Relaxed structures from a DFT study of these cases:
- bis(ethylcyclopentadienyl)ruthenium adsorbed on hydroxylated wurtzite ZnO(0001), with 5.6 bridging OH per nm²
- the reaction Ru(EtCp)2 → Ru(EtCp)* + EtCp* (Ru(EtCp)2 = bis(ethylcyclopentadienyl)ruthenium) on hydroxylated wurtzite ZnO(0001), with 5.6 bridging OH per nm²
- the reaction O-H* + Ru(EtCp)2 → O-Ru(EtCp)* + EtCpH (Ru(EtCp)2 = bis(ethylcyclopentadienyl)ruthenium) on hydroxylated wurtzite ZnO(0001), with 5.6 bridging OH per nm²

They can include metastable forms and reference structures, such as a clean host or a free molecule. Learned potentials proposed many of the starting structures, and made any amorphous part.

A slab (C14H30O54RuZn48), relaxed in r2SCAN+rVV10 with the first 54 atoms held:
147
Lattice="11.174 0 0 -5.587 9.677 0 0 0 35" pbc="T T F"
H 0.863 1.576 6
H 6.45 1.576 6
H 0.863 4.802 6
H 6.45 4.802 6
H 0.863 8.027 6
H 6.45 8.027 6
O 0.86 1.577 6.964
O 6.447 1.577 6.964
O 3.672 3.197 6.997
O 9.259 3.197 6.997
O 0.86 4.803 6.964
O 6.447 4.803 6.964
O -1.915 6.423 6.997
O 3.672 6.423 6.997
O 0.86 8.028 6.964
O 6.447 8.029 6.964
O -1.915 9.648 6.997
O 3.672 9.648 6.997
Zn 4.475 1.585 7.592
Zn 10.062 1.585 7.592
Zn 1.898 3.19 7.626
Zn 7.486 3.19 7.626
Zn -1.112 4.81 7.592
Zn 4.475 4.81 7.592
Zn -3.688 6.416 7.626
Zn 1.898 6.416 7.626
Zn -1.112 8.036 7.592
Zn 4.475 8.036 7.592
Zn -3.688 9.642 7.626
Zn 1.898 9.642 7.626
O 4.606 1.587 9.586
O 10.193 1.587 9.586
O 1.752 3.179 9.559
O 7.339 3.179 9.559
O -0.981 4.812 9.586
O 4.606 4.812 9.586
O 1.752 6.405 9.559
O 7.339 6.405 9.559
O -0.981 8.038 9.586
O 4.606 8.038 9.586
O -3.836 9.63 9.559
O 1.752 9.63 9.559
Zn 3.638 3.2 10.166
Zn 9.225 3.2 10.166
Zn -1.949 6.425 10.166
Zn 3.638 6.425 10.166
Zn -1.949 9.651 10.166
Zn 3.638 9.651 10.166
Zn 0.864 1.565 10.272
Zn 6.451 1.565 10.272
Zn 0.864 4.791 10.272
Zn 6.451 4.79 10.272
Zn 0.864 8.016 10.272
Zn 6.451 8.016 10.272
O 3.58 3.19 12.129
O 9.167 3.198 12.128
O -2.01 6.42 12.127
O 3.575 6.407 12.123
O -1.999 9.645 12.125
O 3.582 9.651 12.128
O 0.89 1.576 12.229
O 6.475 1.578 12.231
O 0.885 4.798 12.232
O 6.474 4.801 12.231
O 0.888 8.023 12.229
O 6.477 8.024 12.229
Zn 4.553 8.024 12.647
Zn 4.558 1.581 12.681
Zn 10.147 1.589 12.671
Zn -1.032 4.811 12.679
Zn 4.557 4.802 12.68
Zn -1.03 8.03 12.678
Zn -3.801 9.639 12.949
Zn 1.781 3.189 12.963
Zn 7.367 3.19 12.963
Zn 1.777 6.412 12.964
Zn 7.366 6.411 12.964
Zn 1.774 9.637 12.954
O 4.542 1.579 14.609
O 10.134 1.603 14.601
O -1.059 4.821 14.605
O 4.538 4.794 14.605
O -1.053 8.029 14.602
O 4.513 8.01 14.566
O 1.799 3.186 14.977
O 7.386 3.191 14.974
O 1.791 6.41 14.974
O 7.372 6.414 14.979
O -3.778 9.643 14.952
O 1.8 9.639 14.961
Zn 3.726 9.648 15.244
Zn 3.717 3.186 15.319
Zn 9.301 3.207 15.314
Zn -1.881 6.428 15.321
Zn 3.709 6.403 15.306
Zn -1.866 9.642 15.311
Zn 6.242 8.028 15.533
Zn 0.69 1.573 15.56
Zn 6.272 1.573 15.563
Zn 0.668 4.806 15.574
Zn 6.255 4.801 15.59
Zn 0.671 8.027 15.586
O 5.288 9.614 16.636
O -0.321 3.219 16.708
O 5.281 3.194 16.711
O -0.321 6.429 16.711
O 5.235 6.425 16.706
O -0.311 9.635 16.701
H 3.068 8.223 17.307
H 9.011 1.288 17.636
H 5.058 6.559 17.645
H 5.083 9.415 17.56
H 5.143 3.214 17.662
H -0.468 3.319 17.652
H -0.424 6.482 17.665
H -0.435 9.602 17.654
H 2.32 0.547 17.83
H 7.278 1.407 17.891
H 2.476 2.257 18.228
C 8.236 1.261 18.412
H -4.432 8.103 18.351
C 2.816 8.334 18.353
H 0.171 1.49 18.62
C 2.292 1.267 18.653
H 8.487 3.361 18.85
H 2.654 6.209 19.032
C 2.63 9.579 19.038
H 3.109 1.026 19.338
C 2.602 7.262 19.268
C 0.935 1.225 19.356
C 8.45 2.41 19.387
C -4.778 8.281 19.358
H 9.384 2.284 19.941
Ru 4.291 8.463 19.971
C -4.96 9.565 19.969
H 0.894 1.984 20.143
H 7.638 2.476 20.114
H 6.154 6.203 20.156
C 6.086 7.269 20.317
C 2.305 9.255 20.396
C 2.286 7.833 20.537
H 7.689 0.289 21.182
C 5.782 9.326 21.312
H 2.068 7.29 21.444
C 5.705 7.917 21.53
H -0.016 0.417 22.043
H 5.42 7.43 22.45

A slab (C14H30O54RuZn48), relaxed in r2SCAN+rVV10 with the first 54 atoms held:
147
Lattice="11.174 0 0 -5.587 9.677 0 0 0 35" pbc="T T F"
H 0.863 1.576 6
H 6.45 1.576 6
H 0.863 4.802 6
H 6.45 4.802 6
H 0.863 8.027 6
H 6.45 8.027 6
O 0.86 1.577 6.964
O 6.447 1.577 6.964
O 3.672 3.197 6.997
O 9.259 3.197 6.997
O 0.86 4.803 6.964
O 6.447 4.803 6.964
O -1.915 6.423 6.997
O 3.672 6.423 6.997
O 0.86 8.028 6.964
O 6.447 8.029 6.964
O -1.915 9.648 6.997
O 3.672 9.648 6.997
Zn 4.475 1.585 7.592
Zn 10.062 1.585 7.592
Zn 1.898 3.19 7.626
Zn 7.486 3.19 7.626
Zn -1.112 4.81 7.592
Zn 4.475 4.81 7.592
Zn -3.688 6.416 7.626
Zn 1.898 6.416 7.626
Zn -1.112 8.036 7.592
Zn 4.475 8.036 7.592
Zn -3.688 9.642 7.626
Zn 1.898 9.642 7.626
O 4.606 1.587 9.586
O 10.193 1.587 9.586
O 1.752 3.179 9.559
O 7.339 3.179 9.559
O -0.981 4.812 9.586
O 4.606 4.812 9.586
O 1.752 6.405 9.559
O 7.339 6.405 9.559
O -0.981 8.038 9.586
O 4.606 8.038 9.586
O -3.836 9.63 9.559
O 1.752 9.63 9.559
Zn 3.638 3.2 10.166
Zn 9.225 3.2 10.166
Zn -1.949 6.425 10.166
Zn 3.638 6.425 10.166
Zn -1.949 9.651 10.166
Zn 3.638 9.651 10.166
Zn 0.864 1.565 10.272
Zn 6.451 1.565 10.272
Zn 0.864 4.791 10.272
Zn 6.451 4.79 10.272
Zn 0.864 8.016 10.272
Zn 6.451 8.016 10.272
O 3.625 3.178 12.127
O 9.208 3.219 12.126
O -1.997 6.434 12.131
O 3.591 6.407 12.13
O -2.024 9.655 12.118
O 3.564 9.651 12.139
O 0.86 1.557 12.211
O 6.481 1.58 12.245
O 0.888 4.778 12.233
O 6.479 4.824 12.222
O 0.889 8.016 12.248
O 6.452 8.013 12.225
Zn 4.559 1.55 12.717
Zn 10.134 1.583 12.71
Zn -1.026 4.837 12.716
Zn 4.572 4.802 12.694
Zn 4.546 8.037 12.692
Zn -1.045 8.057 12.684
Zn 1.806 3.139 12.891
Zn 7.398 3.22 12.899
Zn 1.793 6.386 12.925
Zn -3.83 9.629 12.947
Zn 7.377 6.429 12.971
Zn 1.771 9.637 12.968
O 10.07 1.608 14.633
O 4.565 4.788 14.627
O 4.451 8.035 14.616
O -1.05 8.138 14.602
O 4.575 1.501 14.653
O -1.003 4.913 14.66
O 1.877 3.079 14.865
O 7.46 3.284 14.886
O -3.889 9.624 14.914
O 1.797 6.317 14.967
O 7.407 6.452 14.966
O 1.711 9.638 15.045
Zn 3.78 3.154 15.294
Zn -1.823 3.268 15.331
Zn 3.728 6.392 15.335
Zn 6.364 1.71 15.425
Zn 0.794 4.629 15.403
Zn -1.859 6.524 15.372
Zn 0.709 7.927 15.426
Zn -2.005 9.662 15.407
Zn 3.666 9.664 15.358
Zn 0.657 1.546 15.628
Zn 6.314 4.845 15.585
Zn 6.214 8.04 15.579
O -0.209 3.274 16.645
O 5.461 3.129 16.652
O 5.305 6.424 16.688
O 5.185 9.629 16.689
O -0.508 7.011 16.842
H 3.231 2.131 17.192
O -1.466 9.521 17.283
H -1.071 8.631 17.362
H 1.776 5.85 17.521
H -0.225 6.409 17.537
H 10.72 0.121 17.635
H 7.043 0.666 17.608
H 5.293 2.911 17.581
H -0.071 3.23 17.604
H 5.197 6.458 17.642
H 8.633 1.455 17.812
H 3.845 4.576 17.989
H 1.702 0.129 18.126
C 2.655 2.161 18.115
C 7.828 0.924 18.329
C 2.221 5.885 18.52
C 1.762 1.12 18.55
H 2.81 6.807 18.579
H 2.653 9.659 18.701
C 2.309 3.36 18.816
C 3.077 4.645 18.768
Ru 4.147 0.829 19.109
H 7.02 2.775 19.08
H 1.411 5.959 19.249
C 0.895 1.687 19.497
C 7.247 1.77 19.453
C 1.233 3.053 19.654
H 3.62 4.786 19.713
H 0.663 8.649 19.853
H 0.136 1.158 20.061
C 6.01 1.197 20.065
H 8.005 1.906 20.236
C 0.089 9.487 20.219
H 0.793 3.722 20.384
C 4.963 1.969 20.697
H 4.933 3.048 20.75
C -1.18 9.414 20.88
H -1.72 8.508 21.114
C 3.979 1.078 21.201
H 3.053 1.355 21.681

A slab (C14H30O54RuZn48), relaxed in r2SCAN+rVV10 with the first 54 atoms held:
147
Lattice="11.174 0 0 -5.587 9.677 0 0 0 35" pbc="T T F"
H 0.863 1.576 6
H 6.45 1.576 6
H 0.863 4.802 6
H 6.45 4.802 6
H 0.863 8.027 6
H 6.45 8.027 6
O 0.86 1.577 6.964
O 6.447 1.577 6.964
O 3.672 3.197 6.997
O 9.259 3.197 6.997
O 0.86 4.803 6.964
O 6.447 4.803 6.964
O -1.915 6.423 6.997
O 3.672 6.423 6.997
O 0.86 8.028 6.964
O 6.447 8.029 6.964
O -1.915 9.648 6.997
O 3.672 9.648 6.997
Zn 4.475 1.585 7.592
Zn 10.062 1.585 7.592
Zn 1.898 3.19 7.626
Zn 7.486 3.19 7.626
Zn -1.112 4.81 7.592
Zn 4.475 4.81 7.592
Zn -3.688 6.416 7.626
Zn 1.898 6.416 7.626
Zn -1.112 8.036 7.592
Zn 4.475 8.036 7.592
Zn -3.688 9.642 7.626
Zn 1.898 9.642 7.626
O 4.606 1.587 9.586
O 10.193 1.587 9.586
O 1.752 3.179 9.559
O 7.339 3.179 9.559
O -0.981 4.812 9.586
O 4.606 4.812 9.586
O 1.752 6.405 9.559
O 7.339 6.405 9.559
O -0.981 8.038 9.586
O 4.606 8.038 9.586
O -3.836 9.63 9.559
O 1.752 9.63 9.559
Zn 3.638 3.2 10.166
Zn 9.225 3.2 10.166
Zn -1.949 6.425 10.166
Zn 3.638 6.425 10.166
Zn -1.949 9.651 10.166
Zn 3.638 9.651 10.166
Zn 0.864 1.565 10.272
Zn 6.451 1.565 10.272
Zn 0.864 4.791 10.272
Zn 6.451 4.79 10.272
Zn 0.864 8.016 10.272
Zn 6.451 8.016 10.272
O 3.581 3.194 12.13
O 9.168 3.189 12.126
O -2.01 6.411 12.128
O 3.589 6.418 12.124
O 3.582 9.645 12.123
O -2.012 9.653 12.125
O 0.889 1.575 12.233
O 6.469 1.576 12.23
O 0.887 4.798 12.23
O 6.475 4.798 12.233
O 0.882 8.027 12.23
O 6.481 8.026 12.232
Zn 4.555 1.581 12.686
Zn 10.145 1.579 12.678
Zn -1.031 4.8 12.676
Zn 4.558 4.804 12.681
Zn -1.042 8.034 12.656
Zn 4.561 8.035 12.669
Zn 1.786 6.412 12.942
Zn 1.782 9.642 12.948
Zn 1.781 3.187 12.963
Zn 7.369 3.184 12.961
Zn 7.362 6.411 12.965
Zn -3.809 9.64 12.969
O 4.53 1.581 14.613
O 10.121 1.572 14.602
O -1.049 4.79 14.604
O 4.536 4.809 14.608
O -1.092 8.037 14.578
O 4.539 8.041 14.59
O 1.81 6.42 14.944
O 1.796 3.197 14.977
O 7.388 3.177 14.969
O 7.374 6.404 14.982
O -3.798 9.645 14.982
O 1.795 9.64 14.953
Zn 3.715 3.198 15.318
Zn 9.302 3.181 15.317
Zn -1.878 6.407 15.288
Zn 3.72 6.431 15.299
Zn -1.881 9.649 15.323
Zn 3.709 9.64 15.31
Zn 0.655 8.031 15.5
Zn 0.667 1.579 15.581
Zn 6.26 1.568 15.581
Zn 0.687 4.811 15.555
Zn 6.263 4.788 15.569
Zn 6.251 8.032 15.584
O -0.298 6.413 16.635
O -0.32 3.167 16.712
O 5.286 3.199 16.696
O 5.247 6.455 16.706
O -0.308 9.63 16.69
O 5.254 9.639 16.711
H 5.153 3.241 17.647
H -0.349 6.636 17.574
H -0.369 9.491 17.643
H -0.463 3.095 17.66
H 5.084 6.522 17.652
H 5.121 9.604 17.662
H 1.672 7.586 17.788
H -2.165 7.824 17.807
H 3.151 5.134 17.856
H 7.116 5.467 18.105
H -1.596 5.072 18.28
H 2.8 3.507 18.438
H 7.485 3.779 18.466
H 0.76 4.899 18.495
C 2.858 4.557 18.738
C 7.533 4.797 18.862
C 1.611 7.615 18.867
C -2.108 7.788 18.887
C -2.199 5.189 19.186
H 7.293 0.129 19.314
C 1.509 5.034 19.28
H 3.526 0.281 19.443
H 3.651 4.664 19.483
H 6.893 4.856 19.747
C 1.521 6.465 19.718
C -2.086 6.596 19.684
C 1.638 8.79 19.676
C -2.051 8.923 19.753
H -1.781 4.511 19.938
Ru -0.241 7.723 20.041
H 1.2 4.409 20.124
C 1.575 8.378 21.043
C -2.025 7.015 21.053
C 1.508 6.951 21.067
C -2.002 8.443 21.097
H -1.995 6.353 21.907
H 1.574 9.029 21.904
H 1.445 6.332 21.951
H -1.952 9.051 21.988

A slab (C14H30O54RuZn48), relaxed in r2SCAN+rVV10 with the first 54 atoms held:
147
Lattice="11.174 0 0 -5.587 9.677 0 0 0 35" pbc="T T F"
H 0.863 1.576 6
H 6.45 1.576 6
H 0.863 4.802 6
H 6.45 4.802 6
H 0.863 8.027 6
H 6.45 8.027 6
O 0.86 1.577 6.964
O 6.447 1.577 6.964
O 3.672 3.197 6.997
O 9.259 3.197 6.997
O 0.86 4.803 6.964
O 6.447 4.803 6.964
O -1.915 6.423 6.997
O 3.672 6.423 6.997
O 0.86 8.028 6.964
O 6.447 8.029 6.964
O -1.915 9.648 6.997
O 3.672 9.648 6.997
Zn 4.475 1.585 7.592
Zn 10.062 1.585 7.592
Zn 1.898 3.19 7.626
Zn 7.486 3.19 7.626
Zn -1.112 4.81 7.592
Zn 4.475 4.81 7.592
Zn -3.688 6.416 7.626
Zn 1.898 6.416 7.626
Zn -1.112 8.036 7.592
Zn 4.475 8.036 7.592
Zn -3.688 9.642 7.626
Zn 1.898 9.642 7.626
O 4.606 1.587 9.586
O 10.193 1.587 9.586
O 1.752 3.179 9.559
O 7.339 3.179 9.559
O -0.981 4.812 9.586
O 4.606 4.812 9.586
O 1.752 6.405 9.559
O 7.339 6.405 9.559
O -0.981 8.038 9.586
O 4.606 8.038 9.586
O -3.836 9.63 9.559
O 1.752 9.63 9.559
Zn 3.638 3.2 10.166
Zn 9.225 3.2 10.166
Zn -1.949 6.425 10.166
Zn 3.638 6.425 10.166
Zn -1.949 9.651 10.166
Zn 3.638 9.651 10.166
Zn 0.864 1.565 10.272
Zn 6.451 1.565 10.272
Zn 0.864 4.791 10.272
Zn 6.451 4.79 10.272
Zn 0.864 8.016 10.272
Zn 6.451 8.016 10.272
O 3.581 3.197 12.126
O 9.168 3.191 12.13
O -2.012 6.41 12.125
O 3.583 6.418 12.122
O 3.589 9.644 12.123
O -2.01 9.652 12.128
O 0.888 1.577 12.233
O 6.475 1.577 12.23
O 0.883 4.799 12.229
O 6.477 4.8 12.233
O 0.882 8.025 12.229
O 6.481 8.026 12.232
Zn 4.557 1.586 12.676
Zn 10.146 1.581 12.682
Zn -1.032 4.804 12.686
Zn 4.559 4.807 12.678
Zn -1.041 8.029 12.657
Zn 4.561 8.029 12.67
Zn 1.783 6.41 12.948
Zn 1.787 9.639 12.943
Zn 1.782 3.191 12.961
Zn 7.369 3.188 12.964
Zn 7.365 6.412 12.969
Zn -3.811 9.642 12.965
O 4.54 1.595 14.604
O 10.123 1.574 14.609
O -1.056 4.803 14.614
O 4.536 4.812 14.602
O -1.091 8.024 14.579
O 4.54 8.02 14.591
O 1.811 9.634 14.945
O 1.802 3.202 14.969
O 7.384 3.181 14.978
O 1.797 6.416 14.952
O 7.376 6.411 14.984
O -3.799 9.652 14.982
Zn 3.716 3.203 15.317
Zn 9.303 3.186 15.319
Zn -1.88 6.411 15.322
Zn 3.711 6.42 15.312
Zn 3.72 9.629 15.304
Zn -1.877 9.655 15.289
Zn 0.656 8.024 15.5
Zn 0.677 1.592 15.57
Zn 6.275 1.568 15.555
Zn 0.675 4.813 15.58
Zn 6.255 4.801 15.582
Zn 6.253 8.025 15.584
O -0.299 9.65 16.635
O -0.298 3.186 16.696
O 5.266 3.22 16.713
O -0.303 6.431 16.688
O 5.253 6.423 16.713
O 5.248 9.606 16.705
H -0.432 3.151 17.647
H -0.36 6.572 17.641
H -0.346 9.433 17.576
H 5.123 3.302 17.66
H 5.119 6.461 17.664
H 5.091 9.547 17.652
H -2.147 8.228 17.829
H 1.691 8.492 17.769
H 8.779 1.271 17.864
H 1.594 0.862 18.059
H 4.033 1.321 18.325
H 1.901 2.557 18.443
H 8.392 2.899 18.42
H 6.374 1.485 18.477
C 8.466 1.854 18.735
C 1.964 1.538 18.835
C 1.643 8.459 18.849
C -2.077 8.264 18.908
C 3.403 1.183 19.21
C 7.12 1.36 19.268
H 1.759 6.269 19.29
H 9.252 1.772 19.49
H -2.021 6.095 19.461
H 1.293 1.456 19.694
C 1.687 7.283 19.656
C -2.054 9.455 19.706
C 1.559 9.606 19.704
C -2.006 7.129 19.772
H 3.777 1.867 19.978
Ru -0.196 8.339 20.044
H 6.796 1.981 20.109
C 1.639 7.691 21.023
C -1.946 7.607 21.116
C -1.979 9.035 21.074
C 1.564 9.118 21.052
H 3.638 0.019 21.927
H 7.101 0.056 21.938
H 1.658 7.039 21.883
H -1.89 6.998 22.005

A slab (C14H30O54RuZn48), relaxed in r2SCAN+rVV10 with the first 54 atoms held:
147
Lattice="11.174 0 0 -5.587 9.677 0 0 0 35" pbc="T T F"
H 0.863 1.576 6
H 6.45 1.576 6
H 0.863 4.802 6
H 6.45 4.802 6
H 0.863 8.027 6
H 6.45 8.027 6
O 0.86 1.577 6.964
O 6.447 1.577 6.964
O 3.672 3.197 6.997
O 9.259 3.197 6.997
O 0.86 4.803 6.964
O 6.447 4.803 6.964
O -1.915 6.423 6.997
O 3.672 6.423 6.997
O 0.86 8.028 6.964
O 6.447 8.029 6.964
O -1.915 9.648 6.997
O 3.672 9.648 6.997
Zn 4.475 1.585 7.592
Zn 10.062 1.585 7.592
Zn 1.898 3.19 7.626
Zn 7.486 3.19 7.626
Zn -1.112 4.81 7.592
Zn 4.475 4.81 7.592
Zn -3.688 6.416 7.626
Zn 1.898 6.416 7.626
Zn -1.112 8.036 7.592
Zn 4.475 8.036 7.592
Zn -3.688 9.642 7.626
Zn 1.898 9.642 7.626
O 4.606 1.587 9.586
O 10.193 1.587 9.586
O 1.752 3.179 9.559
O 7.339 3.179 9.559
O -0.981 4.812 9.586
O 4.606 4.812 9.586
O 1.752 6.405 9.559
O 7.339 6.405 9.559
O -0.981 8.038 9.586
O 4.606 8.038 9.586
O -3.836 9.63 9.559
O 1.752 9.63 9.559
Zn 3.638 3.2 10.166
Zn 9.225 3.2 10.166
Zn -1.949 6.425 10.166
Zn 3.638 6.425 10.166
Zn -1.949 9.651 10.166
Zn 3.638 9.651 10.166
Zn 0.864 1.565 10.272
Zn 6.451 1.565 10.272
Zn 0.864 4.791 10.272
Zn 6.451 4.79 10.272
Zn 0.864 8.016 10.272
Zn 6.451 8.016 10.272
O 3.595 3.189 12.122
O 9.165 3.183 12.129
O -2.013 6.426 12.125
O 3.582 6.415 12.122
O -2.007 9.645 12.129
O 3.581 9.64 12.127
O 0.884 1.575 12.23
O 6.479 1.575 12.232
O 0.882 4.805 12.229
O 6.484 4.802 12.231
O 0.884 8.029 12.231
O 6.475 8.029 12.232
Zn 4.563 1.575 12.682
Zn 10.142 1.573 12.684
Zn -1.042 4.808 12.657
Zn 4.564 4.807 12.669
Zn -1.033 8.032 12.682
Zn 4.557 8.028 12.675
Zn 1.791 3.19 12.933
Zn 7.364 3.187 12.969
Zn 1.783 6.419 12.95
Zn 7.364 6.417 12.969
Zn -3.807 9.641 12.961
Zn 1.782 9.639 12.964
O 4.548 1.569 14.609
O 10.123 1.558 14.615
O -1.093 4.809 14.579
O 4.547 4.802 14.59
O -1.062 8.029 14.609
O 4.527 8.008 14.596
O 1.828 3.203 14.929
O 7.38 3.186 14.986
O 1.796 6.417 14.958
O 7.368 6.429 14.984
O 1.798 9.633 14.973
O -3.794 9.659 14.976
Zn 3.735 3.191 15.295
Zn 9.301 3.181 15.296
Zn -1.889 6.421 15.322
Zn 3.711 6.399 15.315
Zn -1.874 9.643 15.318
Zn 3.712 9.619 15.323
Zn 0.699 1.599 15.533
Zn 0.66 4.81 15.495
Zn 6.268 1.567 15.59
Zn 6.254 4.806 15.587
Zn 0.668 8.024 15.572
Zn 6.246 8.035 15.577
O -0.263 3.19 16.621
O 5.262 3.19 16.714
O -0.324 6.413 16.682
O 5.243 6.38 16.718
O -0.303 9.64 16.708
O 5.244 9.569 16.711
H -0.213 3.401 17.563
H 2.022 3.888 17.568
H -0.362 6.264 17.634
H 5.101 9.42 17.649
H 2.901 1.629 17.689
H 5.101 3.239 17.661
H 5.076 6.31 17.662
H -0.438 9.638 17.66
H 7.745 2.398 18.067
H -1.941 4.633 18.098
H 1.236 1.409 18.246
H 1.815 6.476 18.278
H 7.909 0.679 18.43
H 10.125 1.759 18.387
C 2.284 1.275 18.522
H 2.466 0.203 18.627
C 2.091 4.277 18.575
C 8.04 1.683 18.842
C 1.982 5.649 18.954
C -1.679 4.528 19.142
C 9.494 1.915 19.265
H 7.352 1.805 19.682
C 2.32 3.492 19.748
C 2.616 2.024 19.805
C -1.469 3.288 19.829
H -1.642 6.651 19.852
H 9.795 1.176 20.014
H 3.683 1.9 20.032
Ru 0.376 4.537 19.952
C -1.524 5.6 20.071
C 2.145 5.724 20.371
H 2.077 1.583 20.65
C 2.344 4.395 20.859
H 2.116 6.623 20.967
C -1.174 3.613 21.19
C -1.208 5.034 21.344
H 2.504 4.115 21.889
H -0.97 2.895 21.97
H -1.032 5.58 22.258

A slab (C14H30O54RuZn48), relaxed in r2SCAN+rVV10 with the first 54 atoms held:
147
Lattice="11.174 0 0 -5.587 9.677 0 0 0 35" pbc="T T F"
H 0.863 1.576 6
H 6.45 1.576 6
H 0.863 4.802 6
H 6.45 4.802 6
H 0.863 8.027 6
H 6.45 8.027 6
O 0.86 1.577 6.964
O 6.447 1.577 6.964
O 3.672 3.197 6.997
O 9.259 3.197 6.997
O 0.86 4.803 6.964
O 6.447 4.803 6.964
O -1.915 6.423 6.997
O 3.672 6.423 6.997
O 0.86 8.028 6.964
O 6.447 8.029 6.964
O -1.915 9.648 6.997
O 3.672 9.648 6.997
Zn 4.475 1.585 7.592
Zn 10.062 1.585 7.592
Zn 1.898 3.19 7.626
Zn 7.486 3.19 7.626
Zn -1.112 4.81 7.592
Zn 4.475 4.81 7.592
Zn -3.688 6.416 7.626
Zn 1.898 6.416 7.626
Zn -1.112 8.036 7.592
Zn 4.475 8.036 7.592
Zn -3.688 9.642 7.626
Zn 1.898 9.642 7.626
O 4.606 1.587 9.586
O 10.193 1.587 9.586
O 1.752 3.179 9.559
O 7.339 3.179 9.559
O -0.981 4.812 9.586
O 4.606 4.812 9.586
O 1.752 6.405 9.559
O 7.339 6.405 9.559
O -0.981 8.038 9.586
O 4.606 8.038 9.586
O -3.836 9.63 9.559
O 1.752 9.63 9.559
Zn 3.638 3.2 10.166
Zn 9.225 3.2 10.166
Zn -1.949 6.425 10.166
Zn 3.638 6.425 10.166
Zn -1.949 9.651 10.166
Zn 3.638 9.651 10.166
Zn 0.864 1.565 10.272
Zn 6.451 1.565 10.272
Zn 0.864 4.791 10.272
Zn 6.451 4.79 10.272
Zn 0.864 8.016 10.272
Zn 6.451 8.016 10.272
O 3.576 3.189 12.126
O 9.166 3.196 12.127
O -1.996 6.419 12.123
O 3.58 6.42 12.127
O -2.006 9.643 12.127
O 3.579 9.652 12.126
O 0.886 1.574 12.232
O 6.472 1.576 12.232
O 0.889 4.798 12.231
O 6.472 4.797 12.229
O 0.89 8.029 12.232
O 6.474 8.027 12.228
Zn 4.555 1.58 12.678
Zn 10.143 1.585 12.68
Zn -1.028 4.805 12.68
Zn 4.553 4.802 12.667
Zn -1.028 8.034 12.678
Zn 4.554 8.037 12.666
Zn 7.375 6.412 12.941
Zn 1.777 3.186 12.964
Zn 7.367 3.187 12.961
Zn 1.777 6.413 12.958
Zn -3.807 9.639 12.959
Zn 1.78 9.642 12.962
O 4.526 1.576 14.604
O 10.117 1.595 14.605
O -1.047 4.805 14.605
O 4.521 4.794 14.592
O -1.045 8.034 14.605
O 4.527 8.047 14.592
O 7.404 6.41 14.937
O 1.786 3.184 14.977
O 7.379 3.193 14.975
O 1.797 6.415 14.968
O -3.793 9.634 14.969
O 1.798 9.65 14.974
Zn 3.701 3.186 15.315
Zn 9.296 3.203 15.322
Zn -1.865 6.419 15.308
Zn 3.719 6.422 15.279
Zn -1.875 9.64 15.314
Zn 3.717 9.658 15.309
Zn 6.258 4.809 15.541
Zn 6.267 8.017 15.538
Zn 0.667 1.575 15.581
Zn 6.251 1.583 15.575
Zn 0.674 4.803 15.58
Zn 0.682 8.035 15.565
O 5.317 6.433 16.634
O -0.33 3.204 16.716
O 5.248 3.195 16.698
O -0.311 6.419 16.705
O -0.312 9.648 16.706
O 5.275 9.661 16.703
H 3.383 7.806 17.51
H 10.694 0.017 17.649
H 5.231 6.44 17.599
H -0.455 3.22 17.669
H 5.149 3.188 17.654
H 7.313 5.402 17.721
H -0.448 6.417 17.656
H -0.445 9.651 17.657
H 1.697 7.554 17.926
H 7.949 0.28 18.092
H 3.658 5.054 18.06
H 7.966 3.112 18.283
C 2.674 7.835 18.345
H -4.428 7.987 18.403
H -2.346 5.467 18.587
C 7.762 5.225 18.704
C 2.597 9.253 18.894
C 7.625 3.76 19.093
C 3.505 5.46 19.051
H 6.582 3.517 19.309
C 3.068 6.794 19.347
C 6.743 7.53 19.383
H 3.545 9.547 19.353
C 7.158 6.19 19.677
H 1.818 9.349 19.655
H 8.211 3.524 19.985
C 3.671 4.751 20.278
Ru 5.042 6.457 20.273
H 3.975 3.72 20.382
C 6.359 8.166 20.601
H -5.156 9.185 20.708
C 2.967 6.892 20.773
C 7.016 6.008 21.09
C 3.338 5.637 21.345
H 2.658 7.767 21.323
H 7.251 5.108 21.636
C 6.528 7.224 21.66
H 3.356 5.4 22.398
H 6.327 7.399 22.705
